DFT results

| Crystal | Case | Theory | Remark | Nearest-neighbour B–Sb distance, charge state +1 [Å] |
|---|---|---|---|---|
| GaSb-I | B$_{i}$ | DD-RSH-CAM | the guest may have taken a host atom's site | 2.34 |